DFT results

With RPBE, we obtain for an ordered alloy with B on 1 of 32 Si sites in Si (silicon) [No. 227] (neutral Si31B supercell, space group I-43m, (111)[11-2] shear, all other stress components relaxed) a τ_true at shear strain γ = 35% of 7.53 GPa.
With PBEsol, we obtain for an ordered alloy with Si on 1 of 8 N sites in AlN (aluminum nitride) [No. 186] (wurtzite phase, neutral Al8N7Si cell with P3m1 symmetry, sheared on the (10-10) plane in the [-12-10] direction, all other stresses relaxed to zero) a τ_true at shear strain γ = 1.4% of 0.41 GPa, a τ_true at shear strain γ = 3.5% of 1.23 GPa, a τ_true at shear strain γ = 7% of 3.10 GPa, a τ_true at shear strain γ = 10.5% of 5.12 GPa, a τ_true at shear strain γ = 14% of 7.14 GPa and a τ_true at shear strain γ = 17.5% of 8.77 GPa.
With RPBE, we obtain for GaN [P63mc] (wurtzite structure, in shear on (10-10) along [0001], other stresses relaxed) a τ_true at shear strain γ = 21% of 17.2 GPa, a τ_true at shear strain γ = 24.5% of 19.5 GPa, a τ_true at shear strain γ = 28% of 21.5 GPa, a τ_true at shear strain γ = 31.5% of 22.8 GPa and a τ_true at shear strain γ = 32.4% of 22.8 GPa.